With r²SCAN-D4//ωB97X-D3(BJ), we obtain for the gas-phase ion-pair formation e⁻ + Si(vinyl) → Si⁻ + C2H3⁺ + e⁻ (remark: not checked against measurements) a thermochemical threshold energy at 0 K of 10.60 eV. With r²SCAN ΔSCF on r²SCAN+rVV10 geometries, we obtain for an N atom (bonded to 2 C and Zr, and to Ru of the surface; one of 3 alike) of intact adsorbed ZrCp(NMe2)3 on clean (0001) surface of ruthenium (0.99 nm⁻² coverage) (remark: its lab check passed, but had no case like this) a core-level N 1s binding energy (from the Fermi level, calibrated to one measured line) of 398.87 eV. Calculations on the gas-phase reaction GeMe3(O2CH) → GeMe3 + O2CH with r²SCAN-D4//PBE0-D3(BJ) (remark: not checked against measurements) yield a bond dissociation enthalpy at 298 K of 397.9 kJ/mol. With r²SCAN+rVV10, we obtain for the reaction O-H* + HfCl4 → O-HfCl3* + HCl at a full inhibitor layer of (dimethylamino)trimethylsilane (bound by SiMe3(NMe2) + H* → SiC3H9* + C2H7N; 3.4 per nm²), less one molecule per cell, on a-InGaZnO₄ (6.9 OH/nm²) (A = 1.16 nm² per cell) (remark: not checked against measurements; from a constrained structure, not a true saddle; one patch of a glass that a learned potential made; the slab has a lower form; the top may be a constrained point on the way into the layer) a transition-state energy (relative to the separated reactants) of -0.26 eV and a shift of the transition-state energy by the inhibitor (inhibited less uninhibited surface, each at its best site) of 1.57 eV. Calculations on the gas-phase reaction SiH3(OSiMe3) → SiH3 + OSiMe3 with CCSD(T)//PBE0-D3(BJ) (remark: not checked against measurements) yield a bond dissociation enthalpy at 298 K of 539.4 kJ/mol. With a mean-field microkinetic model on rev-vdW-DF2 (worse than guessing on published processes), we obtain for thermal ALD of Rh on Rh(111) from RhH(CO)4, then O2 (doses: 10 Pa for 2 s then 100 Pa for 10 s, with 5 s purges) (remark: this model missed its lab check; the model has no sink for the precursor's carbon, so any that stays limits growth; no sign that the precursor is stable; the precursor may go on decomposing, so the real window may end far lower; the film may be impure) a highest temperature of the ALD window (scanned from 50 to 400 °C) of 75 °C. Calculations on the reaction O-H* + MoCl5 → O-MoCl4* + HCl at a full inhibitor layer of ethanol (bound by EtOH + OH* → C2H5O* + H2O; 5.4 per nm²), less one molecule per cell, on a-Al₂O₃ (7.2 OH/nm²) (lateral cell area 1.11 nm², under 10 Pa of gas) with transition-state theory on optB88-vdW//r²SCAN+rVV10 (remark: not checked against measurements; from a constrained structure, not a true saddle; one patch of a glass that a learned potential made; the slab has a lower form; with estimated vibrations) yield a log10 of the rate constant of the reaction from the adsorbed state in s⁻¹ (400 °C) of -0.5. With B2GP-PLYP-D3(BJ)//ωB97X-D3(BJ), we obtain for the gas-phase dissociative electron attachment e⁻ + SiMe2(SH) → SiMe2⁻ + SH (remark: not checked against measurements) a thermochemical threshold energy at 0 K of 2.48 eV. With ωB97M-V/SMD//B3LYP-D4 with no outer waters, we obtain for aqueous-phase [BiF(H₂O)₇]2+ (dodecahedral geometry, singlet state) a HOMO energy of -10.830 eV, a LUMO energy (may be a diffuse state) of 0.456 eV, a continuum solvation energy of -945.9 kJ/mol and a dipole moment (about the center of mass) of 6.55 D. With harmonic transition-state theory on RPBE//rev-vdW-DF2, we obtain for the reaction Al(CH3)F2* → AlF2* + CH3* on Mo(321) a log10 of the forward rate constant in s⁻¹ (200 °C) of 11.7, a log10 of the forward rate constant in s⁻¹ (300 °C) of 11.9, a log10 of the forward rate constant in s⁻¹ (400 °C) of 12.0, a log10 of the backward rate constant in s⁻¹ (300 °C, per site at unit coverages) of 6.5 and a log10 of the reaction probability per collision from the gas (300 °C) of 0.0. Calculations on the attack of HF(aq) that breaks the Si–N bond of Si(NH₂)₂(OH)-NHSiH₃ (a cluster representing silicon nitride) (3 additional explicit water molecules, 1 M etchant, associative mechanism) with r²SCAN-D4/SMD//B3LYP-D4 (remark: this method missed its lab check) yield a Gibbs energy of the fourth transition state relative to the separated reactants (Si-F forms, 25 °C) of -17.8 kJ/mol, a Gibbs energy of the fourth intermediate relative to the separated reactants (adduct, 25 °C) of -67.6 kJ/mol, a Gibbs energy of the fifth intermediate relative to the separated reactants (adduct, 25 °C) of -30.8 kJ/mol, a Gibbs energy of the sixth transition state relative to the separated reactants (H transfer, 25 °C) of -28.9 kJ/mol, a Gibbs energy of the sixth intermediate relative to the separated reactants (adduct, 25 °C) of -24.6 kJ/mol and a Gibbs energy of the product complex relative to the separated reactants (25 °C) of -94.6 kJ/mol. Calculations on gaseous Y(SiH3)3 (name: tris(silyl)yttrium) with CCSD(T)//ωB97X-D3(BJ) (remark: not checked against measurements) yield a vertical ionization energy of 8.58 eV, an adiabatic ionization energy (the cation is rearranged) of 6.62 eV, a vertical electron affinity of 1.58 eV, an adiabatic electron affinity of 1.81 eV and an anion vertical detachment energy of 1.90 eV. Calculations on Mg-substituted wurtzite ZnO (16.7% cation-site substitution) ((0001)-oriented film at +1% biaxial strain, single Zn₄₀Mg₈O₄₈ special quasirandom structure) with r²SCAN (remark: the same calculation in r2SCAN+rVV10 missed its lab check) yield an optical permittivity perpendicular to c of 3.95 and an optical permittivity along c of 3.99. Calculations on a substrate-free film of 6 cation layers cut parallel to (101̄0) from a wurtzite-type ZnO crystal (P63mc) (2×1 slab, coverage of 2 HF per 34 Å² on each face) with r²SCAN+rVV10 (remark: the same calculation in HSE06 missed its lab check; sensitive to the arrangement of H; the k-mesh can miss a band edge) yield an ionisation energy (from the bulk band edge, mean of both faces) of 8.07 eV. With DD-PBE0 on HSE06 geometries, we obtain for Al on Si's site next to interstitial Ni in diamond cubic Si (Fd-3m) (charge 0, spin 1/2, about Cs symmetry, nucleus: Ni with 5 Si at 2.31 to 2.38 Å and 1 Al at 2.36 Å, part of the defect and with the most spin) (remark: not checked against measurements; rough, as it's sensitive to the k-mesh) a quadrupole coupling eQVzz/h of ⁶¹Ni of -7.44 MHz. With PBE0-D3(BJ)//ωB97X-D3(BJ), we obtain for the gas-phase ion-pair formation e⁻ + SiF2(NEt2) → SiF2⁻ + NEt2⁺ (rearranged) + e⁻ (remark: not checked against measurements) a thermochemical threshold energy at 0 K of 6.80 eV. With B2GP-PLYP-D3(BJ)//ωB97X-D3(BJ), we obtain for gaseous Co(CO)2(NO)(NH3) (name: amminedicarbonyl(nitrosyl)cobalt) (remark: not checked against measurements; an electronic state is unsure) a vertical ionization energy of 7.95 eV. Calculations on the oxidative attack of H₂O₂ on the Si–Si bond of Si(SiH₃)₂(OH)–SiH₃ (a cluster representing silicon) in water (6 additional explicit water molecules, 1 M etchant, stepwise oxidation, alternative to the lowest pathway found) with PBE0-D3(BJ)/SMD//B3LYP-D4 (remark: this method missed its lab check) yield a Gibbs energy barrier at 25 °C (largest rise from the reactants or any minimum reached first) of 85.1 kJ/mol. Calculations on Mn substituting for Si at the coincidence interface of C54 TiSi2(001) with Si-terminated 3C-SiC(111) (area per solute 0.59 nm², commensurate at 3:7 surface cells, twist angle of 10.7°, in-plane strains of 1.6% and 1% in SiC, lattice axes labelled a < b < c) with RPBE (remark: the same calculation in r2SCAN missed its lab check; an idealized interface, with no sites tried inside the SiC) yield a Rice-Wang change in the work of separation per solute atom (negative if embrittling) (solute on the TiSi2 fracture surface) of 0.49 eV. Calculations on a substitutional Ta impurity at the Si site (Ta_Si) in zinc blende Ge₀.₅Si₀.₅ (F4̄3m, no. 216) (ordered structure, charge state +1, off-center Ta resembling an interstitial–vacancy pair, free-carrier scattering neglected, defect concentration 1 × 10²⁰ cm⁻³) with HSE06 (partly with r²SCAN force constants) + T-matrix and Boltzmann transport (remark: the same calculation in r2SCAN missed its lab check on dopants that give free carriers; from a small supercell, whose images affect the defect strongly; the real, disordered material conducts heat much less well) yield a mean phonon-defect scattering rate from the force-constant change alone (0.5 THz) of 0.032 ns⁻¹, a mean phonon-defect scattering rate from the force-constant change alone (1 THz) of 0.56 ns⁻¹, a mean phonon-defect scattering rate from the force-constant change alone (1.5 THz) of 3.6 ns⁻¹, a mean phonon-defect scattering rate from the force-constant change alone (2 THz) of 31 ns⁻¹, a mean phonon-defect scattering rate from the force-constant change alone (3 THz) of 120 ns⁻¹ and a mean phonon-defect scattering rate from the force-constant change alone (4 THz) of 170 ns⁻¹. With PBE0-D3(BJ)//ωB97X-D3(BJ), we obtain for the gas-phase oxidative addition Rh(acac)(cod) + HCl → RhH(acac)(cod)Cl (acac: acetylacetonate, cod: 1,5-cyclooctadiene) (remark: the same calculation in ωB97M-V missed its lab check on activation energies) an activation enthalpy at 298 K (from separated reactants, singlet path) of 48.9 kJ/mol. With DD-RSH-CAM, we obtain for a substitutional Pt impurity at the Si site (Pt_Si) in 4H-silicon carbide (P6₃mc, no. 186) (substitutional site 2b, coordination number 4 with C ligands, mean bond length at the site 1.89 Å) (remark: spin-orbit coupling matters here, and is left out; less sure for a partly filled d or f shell) a transition level above valence band (-1/-2) of 2.82 eV and a transition level below conduction band (-1/-2) of 0.52 eV. Calculations on a single gas-phase pair of neutral Mn and Ga atoms (lowest of the calculated electronic states) with scalar-relativistic r²SCAN yield a highest occupied orbital energy (1.2 Å apart) of -3.72 eV, a highest occupied orbital energy (1.3 Å apart) of -4.07 eV, a highest occupied orbital energy (1.4 Å apart) of -4.18 eV, a highest occupied orbital energy (1.5 Å apart) of -4.31 eV, a highest occupied orbital energy (1.6 Å apart) of -4.45 eV and a highest occupied orbital energy (1.8 Å apart) of -4.40 eV. Calculations on hydrogen interstitial near the interface of nitrided SiO₂ on polar 4H-SiC surfaces (1.5 Å into the amorphous SiO2 from interface 1, the Si face, (0001), of 4H-SiC against nitrided SiO2, bonded to 1 C at charge +2, bonded to 1 C at charge -1) with HSE06 (remark: one site in one model; one charge is only metastable; includes a wider rearrangement of the stack; not converged with the cell's size; this method missed its lab check) yield a transition level above valence band of 4H-SiC (+2/+1) of -0.42 eV, a transition level below conduction band of 4H-SiC (+2/+1) of 3.55 eV, a transition level above valence band of amorphous SiO2 (+2/+1) of 2.13 eV and a transition level below conduction band of amorphous SiO2 (+2/+1) of 5.34 eV.